Formula	Space group	System	Functional	Remark	Result
tetragonal MgTiRh4Zn2	P4/mmm	Al substitutional on Zn (site 1 of 2), site fraction 1/8	vdW-DF2	-	electronic density of states near the Fermi level (within about 0.4 eV) 0.371 states/eV per atom
monoclinic Au2Ag3Pd5Sn2	Cm	-	r2SCAN	doubtful: it includes the strain energy of another functional's geometry	heat of formation -0.2 eV/atom